Simulation summary

Within DFT (r2SCAN), a Ga atom (bonded to 4 O; 2.63 Å from the defect) at interstitial H (charge +1; as a hydroxyl; nearest metals Zn at 2.4 Å, Zn at 2.5 Å, Ga at 2.6 Å, In at 2.8 Å and Zn at 2.8 Å) in amorphous InGaZnO4 (cooled at 270 K/ps) (remark: such values missed their lab check; a learned potential made the glass; includes a lasting rearrangement of the glass) is found to have a ⁷¹Ga QCC (C_Q) of -12.8 MHz and an asymmetry ηQ of the quadrupole coupling tensor of 0.54.